Formula	Symmetry	System	Theory	Defect formation enthalpy ΔH$_{f}$ [eV]
BaPt$_{2}$InSn	P$\bar{1}$, triclinic	neutral tin on the indium site (SnIn), 30 atoms per supercell, pure elements as reference	GGA-PBEsol	-0.38
MgCd$_{5}$Se$_{2}$Te$_{4}$	P3m1, trigonal	neutral vacant selenium site (VSe) (site 2 of 2), 36 atoms per supercell, pure elements as reference	PET-OMat-S (machine-learned potential)	2.72